the gas-phase reaction ZrCl3(Me-amd) → ZrCl3 + Me-amd (Me-amd: N,N'-dimethylacetamidinato) was studied in a collision-limit estimate on CCSD(T)//PBE0-D3(BJ) (remark: not checked against measurements; the program warned about an electronic state), where its maximum possible log10 k∞ at 200 °C, k∞ in s⁻¹ equals -34.6, its maximum possible log10 k∞ at 300 °C, k∞ in s⁻¹ equals -25.3 and its maximum possible log10 k∞ at 400 °C, k∞ in s⁻¹ equals -18.7.
Within r2SCAN meta-GGA, an In atom (neighbours O at 2.13, 2.13, 2.16 and 2.20 Å; nearest metal Zn at 2.82 Å; 3.67 Å from the defect) with the most spin in its sphere at an O vacancy holding one H (charge 0; as H on metal; the missing O was bonded to 1 In, 2 Ga and 1 Zn; nearest metals Ga at 1.8 Å, In at 2.5 Å, Ga at 2.6 Å, Zn at 2.6 Å and Zn at 3.3 Å) in amorphous InGaZnO4 of low density (5.53 g/cm³) (remark: not checked against measurements; a learned potential made the glass; it may ionize in a larger cell; this method's Ga and In couplings were 30 to 70% too small in two measured radicals; the isotropic part lacks core polarization; this form is never the stable one in HSE06) is found to have an a_iso(¹¹⁵In) of 4438 MHz, a ¹¹⁵In hyperfine interaction along the principal axis of weakest coupling of 4344 MHz, an A_mid(¹¹⁵In) (hyperfine principal value of intermediate magnitude) of 4346 MHz and a ¹¹⁵In A-tensor principal value (largest by absolute value) of 4624 MHz.
Within r2SCAN+rVV10, a top Hf atom (originally bonded to 4 O and 3 Cl) carrying 2 NMe2 (the surface has 2 Cl fewer) on surface-chlorinated monoclinic HfO2(-111) (Cl coverage: 9.2 atoms/nm²) (1.31 nm² cell) (remark: includes the strain of a crowded layer) is found to have a QTAIM charge of the Hf atom of 2.45 e, a combined Bader charge of the ligands of -0.99 e, an outward displacement of the Hf atom of 2.65 Å, a shortest Hf–surface bond length of 2.13 Å and a number of surface bonds retained by the Hf atom of 3.
Within r2SCAN meta-GGA, the γ-line for a rigid shift of 1/3[1-100] on the (0001) plane of BeO (P63mc) (in the glide set, under 2% compressive biaxial strain in the plane) is found to have a magnitude of the slip vector of 1.522 Å.
Within rev-vdW-DF2, an ordered monolayer of the carboxylic acid C5H10O2 (R-COOH → RCOO* + ½ H2, R = butyl) on clean molybdenum (110) surface (3.58 molecules per nm², 1 per cell) (remark: this kind of calculation missed its lab check; such changes were mostly too negative; a carboxylate has bent over, and binds through its carbon too) is found to have a ΔΦ of -0.94 eV.
Nb3Bi (Pm-3n) (r2SCAN structure) was studied in DFT (PBEsol), where its areal ballistic conductance for transport normal to the (001) plane equals 0.214 ×10¹⁵ S/m², its areal ballistic conductance for transport normal to the (110) plane equals 0.226 ×10¹⁵ S/m² and its areal ballistic conductance for transport normal to the (111) plane equals 0.235 ×10¹⁵ S/m².
Within rev-vdW-DF2, the coincidence interface of NiAl(110) with two sheets of graphene (matched at 9:20 surface cells, rotated by 30°, graphene strained by 0.8% and -1.2%) (remark: the same calculation in r2SCAN missed its lab check; an idealized interface) is found to have a work of adhesion, W_ad of 0.34 J m-2.
The band of the Si-O stretch of OH bonded to Si (mixed with the motion of the slab's own bonds; the 3rd highest in wavenumber of 3 such; 2 modes per cell) at the reacting site after the step O-SiHCl2* + H2O → O-SiHCl(OH)* + HCl (earlier: SiHCl3 binds at O-H and loses Cl as HCl) on a-SiO2 surface at a coverage of 4.1 OH/nm² (1.5 nm² cell) was studied in rev-vdW-DF2 (remark: one small patch, and a learned potential made the glass; the product may have lower forms), where its d_avg of the bonds involved in the stretching mode equals 1.632 Å.